Formula; Space group; Case; Theory; Remark; ΔH_f [eV per atom]
SrCoCuZn intermetallic; R3m; -; MACE-MPA-0 (machine-learned potential); -; -0.01
Sn₃Si₅C₆Ge₂; P3m1; -; r²SCAN-L; doubtful: it includes the strain energy of another functional's geometry; 0.35
PtAu₅ intermetallic; P-62m; -; MACE-MPA-0 (machine-learned potential); -; 0.03
Ag₅Al₂ intermetallic; I4/mmm; -; r²SCAN+SOC; -; -0.03
NbNiSi (niobium nickel silicide); Pnma; -; PBEsol; -; -0.80
CdZnSnSe₄ (cadmium zinc tin selenide); I-4; -; LDA; doubtful: it includes the strain energy of another functional's geometry; -0.44
CaS2C2O6F6; R-3; -; SevenNet-0+D3(BJ) (machine-learned potential); -; -1.76
Fe₇InN₂ (iron indium nitride); P4/mmm; -; SOGGA; doubtful: it includes the strain energy of another functional's geometry; -0.15
Al₆Te₂Se₃S; P3m1; -; HSE06+D3(BJ); -; -0.65
Ba₃Sr₂PbO₆ (barium strontium lead oxide); C2; -; r²SCAN; -; -2.60
HfAg₅ intermetallic; P4/mmm; -; HSE06; doubtful: it includes the strain energy of another functional's geometry; 0.07
La₂PdCuSb₂O₂; P-4m2; -; MACE-MPA-0 (machine-learned potential); -; -1.84
BiSc₃O₆ (bismuth scandium oxide); R-3; -; MACE-MPA-0 (machine-learned potential); -; -2.99
Hf₂ZrNbO₈ (hafnium zirconium niobium oxide); C2/m; -; SevenNet-l3i5 (machine-learned potential); -; -3.15
KZr₃O₆ (potassium zirconium oxide); Cm; -; HSE06; doubtful: it includes the strain energy of another functional's geometry; -3.07
BaCaZnSe₃ (barium calcium zinc selenide); P1; P1 order with 61% unlike pairs; r²SCAN; -; -1.79